DFT results

(112̄0)-oriented RbCsO surface (R3m), thickness t = 8.2 Å by MGGAC -> electron affinity 0.72 eV
Cu₂Ti₃Zr₃Hf₄ (R3̄m) by SOGGA -> calculated band gap 0.00 eV
Hf3Ti2S4Se6, neutral Hf-on-Ti antisite (next to 4 S and 2 Se) in a sheet, 30-atom cell, from the pure elements by HSE06 hybrid DFT (remark: doubtful: it includes the strain energy of another functional's geometry) -> formation energy -0.88 eV
(100)-oriented AgAuMn surface (I4mm), thickness t = 5.0 Å by HSE06 hybrid DFT -> net magnetic moment 1.58 μB/atom